DFT results

Crystal  System  Theory  Remark  Result
the aqueous cleavage of the Si-N bond of Si(OH)3-N(SiH3)2 (a cluster model of silicon nitride) by HF2⁻ with NH4⁺  3 further explicit waters, etchant at 1 mol/L, its parts already together, associative path  ωB97M-V/C-PCM//B3LYP-D4  this method missed its lab check  free energy of intermediate 1 (adduct) at 25 °C with respect to the separated reactants 30.1 kJ/mol
reaction of SiF₃-PH₂ (a cluster model of phosphorus-doped silicon) with water in aqueous solution that cleaves the Si-P bond  3 further explicit waters, in pure water, associative path  ωB97M-V/SMD//B3LYP-D4  this method missed its lab check  free energy of intermediate 1 (adduct) at 25 °C with respect to the separated reactants 15.0 kJ/mol; G_rel of intermediate 2 (adduct, 25 °C, reference: reactants at infinite separation) 15.9 kJ/mol; free energy at 25 °C of the third activated complex (2 hydrogen transfers) with the separated reactants taken as zero 48.6 kJ/mol; Gibbs free energy change for forming the third intermediate (adduct) from the isolated reactants at 25 °C 7.2 kJ/mol; ΔG(INT4) vs. separated reactants (adduct, 25 °C) -31.2 kJ/mol; Gibbs free energy of the 5th TS referenced to reactants at infinite separation, Si–P bond cleavage and H transfer, T = 25 °C -23.8 kJ/mol
In-As bond breaking by H₃PO₄(aq) in InAs modeled as an InCl₂(H₂O)-AsH₂ cluster  3 further explicit waters, etchant at 1 mol/L, a path on which the metal first binds the new group  PBE0-D3(BJ)/SMD//B3LYP-D4  this method missed its lab check; includes the metal's uptake of water; the metal may hold too few waters  free energy of intermediate 1 (bond not yet cleaved, new ligand other than water bound to the metal) at 25 °C with respect to the separated reactants -19.3 kJ/mol; free energy at 25 °C of the second activated complex (2 hydrogen transfers) relative to the sum of the individual reactant free energies 58.2 kJ/mol
aqueous-phase water attack that cleaves the Si-O bond of a low-k carbon-doped oxide model (the Si(CH₃)₂F-OSiH₃ cluster)  3 further explicit waters, in pure water, associative path  r²SCAN-D4/SMD//B3LYP-D4  this method missed its lab check  free energy of intermediate 1 (adduct) at 25 °C with respect to the separated reactants 86.3 kJ/mol; G_rel of intermediate 2 (adduct, 25 °C, reference: reactants at infinite separation) 87.0 kJ/mol
Ga-P bond breaking by HBr(aq) in GaP modeled as a GaCl₂(H₂O)-PH₂ cluster  3 further explicit waters, etchant at 1 mol/L, its parts already together, a path on which the metal first binds the new group  ωB97M-V/C-PCM//B3LYP-D4  this method missed its lab check; includes the metal's uptake of water; the metal may hold too few waters  Gibbs free energy of Int-1 referenced to reactants at infinite separation, bond whole, no new group besides water on the metal, T = 25 °C -18.3 kJ/mol
Si–Si bond cleavage by aqueous NH₂O⁻ at the (100)-like SiF₂-Si edge site of the H-terminated Si10 cage cluster  3 further explicit waters, etchant at 1 mol/L, associative path  ωB97M-V/SMD//B3LYP-D4  this method missed its lab check  free energy of intermediate 1 (adduct) at 25 °C with respect to the separated reactants -52.5 kJ/mol; ΔG_TS2 relative to the free reactants (Si-O bond forming, T = 25 °C) -20.9 kJ/mol; G_rel of intermediate 2 (adduct, 25 °C, reference: reactants at infinite separation) -28.0 kJ/mol; Gibbs free energy change for forming the third intermediate (adduct) from the isolated reactants at 25 °C -52.5 kJ/mol; Int4 free energy relative to the separate reactants at 25 °C (bond broken, new group on the centre) -61.1 kJ/mol; free energy of the fifth transition state (hydrogen transfer) with respect to the isolated reactants at 25 °C -53.5 kJ/mol
attack of H₂O₂ on the oxidized titanium nitride surface model Ti(OH)₃-NH₂ in water that cleaves Ti–N and leaves O–O intact  3 further explicit waters, etchant at 1 mol/L, a path on which the metal first binds the new group  ωB97M-V/SMD//B3LYP-D4  this method missed its lab check; includes the metal's uptake of water; the metal may hold too few waters  free energy of intermediate 1 (bond not yet cleaved, new ligand other than water bound to the metal) at 25 °C with respect to the separated reactants -6.7 kJ/mol; free energy at 25 °C of the second activated complex (2 hydrogen transfers) relative to the sum of the individual reactant free energies 20.3 kJ/mol; Gibbs free energy change at 25 °C on going from the separated reactants to transition state 4 (breaking of the Ti-N bond) -12.8 kJ/mol